r2SCAN+rVV10 predicts that cubic CdS(110) covered by cubic KMgF3(100) has a work of separation W_sep of 0.447 J/m^2, a closest atomic contact across the interface of 2.42 Å and an interfacial dipole of -0.781 eV. DFT (r2SCAN) predicts that MgIn2SnN4 [Pmn2_1] has a formation energy per atom of -0.30 eV/atom.